Task: estimate the DFT-PBEsol result for Ge diffusion along the [1-210] symmetric tilt boundary with a (10-12) boundary plane in hcp Ru (remark: the same calculation in r2SCAN missed its lab check).
Answer: relative stability of substitutional Ge (energy above the lowest-energy Ge state there) 0.00 eV, substitutional germanium–ruthenium vacancy pair energy relative to the most stable germanium state there 1.27 eV and E(Ge interstitial or interstitialcy) − E(most stable Ge state there) 3.57 eV